Simulation summary

Crystal & Symmetry & System & Theory & Remark & Result \\
\hline
monoclinic Mn-Co-Sn compound MnCoSn$_{4}$ & C2/m & Rh$_{Co}$ center, 1 out of 4 & DFT (PBEsol) & - & substitution energy E$_{sub}$ -0.93 eV \\
triclinic Ga$_{2}$Al$_{2}$N$_{3}$As & P1 & Si$_{As}$ center (next to 1 Al and 3 Ga), 1 out of 4 & HSE06 hybrid DFT & doubtful: it includes the strain energy of another functional's geometry & substitution energy E$_{sub}$ 0.98 eV \\
Ba2IrCuO6 & I4/m & Sr substituting for Ba, 1 in 6 & r2SCAN meta-GGA & not the ground state; doubtful: two programs disagree under PBEsol & N(E) within ~0.4 eV of E$_{F}$ 0.330 states/eV per atom; degree of spin polarisation around E$_{F}$ 51.13 %; total spin moment per cell 11.74 μ_B; maximum local spin moment 1.289 μ_B \\
tetragonal YSiGeTaO$_{8}$ & I-4m2 & - & DFT (PBEsol) & - & formation enthalpy -2.77 eV atom⁻¹ \\
cubic Zr-Bi compound ZrBi & P2$_{1}$3 & C$_{i}^{0}$ center, 32-atom supercell & DFT-LDA & - & N(E) within ~0.4 eV of E$_{F}$ 0.496 states/eV per atom \\
D019 Fe$_{3}$Ga & - & As$_{Ga}$ center, 1 out of 6 & DFT (PBEsol) & - & N(E) within ~0.4 eV of E$_{F}$ 0.791 states/eV per atom; degree of spin polarisation around E$_{F}$ -6.81 %; total spin moment per cell 38.08 μ_B; maximum local spin moment 2.190 μ_B \\
tetragonal Zr-Fe-Au compound Zr$_{3}$Fe$_{2}$Au & P4/mmm & (101) surface plane, 11.8 Å slab & r2SCAN meta-GGA & - & E$_{vac}$ − E$_{F}$ 3.76 eV \\
MgCd4O5 & I4/mmm & (001) surface, 11.5 Å film & HSE06 hybrid DFT & - & calculated direct gap E$_{g}$,dir 2.377 eV \\
rhombohedral Cd$_{5}$Hg$_{3}$S$_{4}$Se$_{4}$ & R3m & Cl$_{Se}$ center (site 2 of 4), 1 out of 12 & HSE06 hybrid DFT & - & calculated largest eigenvalue gap in the neighborhood of the Fermi level 0.554 eV; calculated ε(lowest unoccupied) − ε(highest occupied) 0.000 eV \\
hexagonal Au-Ag compound Au$_{2}$Ag$_{7}$ & P-62m & (10-10) surface plane, 6.9 Å slab & HSE12s & doubtful & E$_{vac}$ − E$_{F}$ 4.60 eV \\
TiFe4Au & F-43m & Sc substituting for Ti, 1 in 4 & r2SCAN meta-GGA & doubtful & N(E) within ~0.4 eV of E$_{F}$ 0.655 states/eV per atom; degree of spin polarisation around E$_{F}$ -54.93 %; total spin moment per cell 35.7 μ_B; maximum local spin moment 2.618 μ_B \\
orthorhombic La-Cu-Sn compound La$_{2}$CuSn$_{6}$ & Amm2 & - & HSE06 hybrid DFT & doubtful & N(E) within ~0.2 eV of E$_{F}$ 0.172 states/eV per atom \\
monoclinic tin germanide Sn$_{3}$Ge$_{4}$ & Cm & Ge$_{Sn}^{0}$ center (site 1 of 6), supercell size: 42 atoms, chemical potential limit: Sn-rich & MACE-MPA-0 (machine-learned potential) & - & energy of formation -0.14 eV \\
NiAl2 & Immm & (100) surface, 6.2 Å film & r2SCAN meta-GGA & doubtful & E$_{vac}$ − E$_{F}$ 4.60 eV \\
orthorhombic Mo-Ir-Pt-Al compound Mo$_{12}$Ir$_{2}$PtAl & Pmm2 & Ir$_{Mo}^{0}$ center (next to 4 Ir and 10 Mo), 32-site supercell, all Δμ = 0 relative to the elemental phases & r2SCAN meta-GGA & - & energy of formation -0.37 eV \\
Ti2GaC MAX phase & P63/mmc & (11-20) surface, 7.6 Å film & r2SCAN+SOC & - & calculated E$_{g}$ 0.00 eV \\
monoclinic copper cadmium indium selenide Cu$_{2}$CdIn$_{2}$Se$_{5}$ & Cm & - & SevenNet-l3i5 (machine-learned potential) & - & volume 26.3 Å³/atom \\
monoclinic lanthanum gold sulfide LaAuS$_{2}$ & C2/m & Sr$_{La}$ center, 1 out of 9 & r2SCAN meta-GGA & - & substitution energy E$_{sub}$ 2.22 eV \\
orthorhombic calcium chromium nickel phosphide CaCrNiP$_{2}$ & F222 & - & r2SCAN meta-GGA & - & N(E) within ~0.4 eV of E$_{F}$ 0.570 states/eV per atom \\
IrCoPtAl & P4mm & (110) surface, 5.9 Å film & DFT (PBEsol) & - & E$_{vac}$ − E$_{F}$ 5.01 eV \\
trigonal Ni-In-Ga compound Ni$_{2}$InGa$_{2}$ & P-3m1 & - & HSE06 hybrid DFT & - & N(E) within ~0.2 eV of E$_{F}$ 0.256 states/eV per atom \\
double perovskite Sr$_{2}$AlNbO$_{6}$ & - & Ni$_{Nb}$ center, 1 out of 4 & HSE06 hybrid DFT & doubtful: the moment doesn't fit the electron count, so bands are partly filled on this k-mesh & calculated largest eigenvalue gap in the neighborhood of the Fermi level 2.163 eV; calculated ε(lowest unoccupied) − ε(highest occupied) 0.000 eV; total spin moment per cell 0.500 μ_B; maximum local spin moment 0.087 μ_B \\
triclinic CaAsSe$_{3}$ & P1 & Cl$_{Se}$ center (site 4 of 6), 1 out of 18 & MS-PBEl & - & calculated ε(lowest unoccupied) − ε(highest occupied) 0.000 eV \\
monoclinic tungsten molybdenum selenide WMo$_{4}$Se$_{10}$ & Cm & 2D form, number of layers: 2 & HSE06+D3(BJ) & - & average electron effective mass 0.44 mₑ \\
Pd7Ag & Fm-3m & neutral He interstitial, 32-atom cell & r2SCAN meta-GGA & - & largest atomic shift in the host crystal 0.234 angstrom \\
trigonal lanthanum rhodium antimonide La$_{6}$RhSb$_{2}$ & P31m & v$_{Sb}^{0}$ center, 27-atom supercell & HISS & - & N(E) within ~0.4 eV of E$_{F}$ 0.971 states/eV per atom \\
tetragonal tin sulfide SnS$_{2}$ & P4$_{2}$/nmc & - & r2SCAN+D3(BJ) & - & Hill shear modulus 14.61 GPa; Hill-averaged Young's modulus 37.42 GPa; stiffness matrix element C11 106.0 GPa; stiffness matrix element C12 3.53 GPa; stiffness matrix element C13 16.20 GPa; stiffness matrix element C33 24.09 GPa \\
Hf3TiS4Se4 & Cm & sheet, 2 layers & rVV10 & - & ionization potential 5.82 eV \\
trigonal zirconium tin molybdenum selenide Zr$_{2}$Sn$_{3}$MoSe$_{12}$ & P312 & - & r2SCAN+rVV10 & doubtful: it includes the strain energy of another functional's geometry & formation enthalpy -0.73 eV atom⁻¹ \\
tetragonal W$_{2}$MoGe$_{2}$Si$_{4}$ & I4mm & v$_{Mo}^{0}$ center, 36-atom supercell & r2SCAN meta-GGA & - & average outward movement of the atoms coordinating the defect site -0.032 angstrom; largest atomic shift in the host crystal 0.078 angstrom \\
tetragonal ZnMnAsO & P4/nmm & As$_{Mn}^{0}$ center, 32-site supercell, all Δμ = 0 relative to the elemental phases & HSE06 hybrid DFT & doubtful: it includes the strain energy of another functional's geometry & energy of formation 2.80 eV \\
tetragonal barium gold zinc germanide BaAuZn$_{2}$Ge & I4mm & In$_{Au}$ center, 1 out of 5 & PET-MAD-S 1.6 (machine-learned potential) & - & substitution energy E$_{sub}$ 0.52 eV \\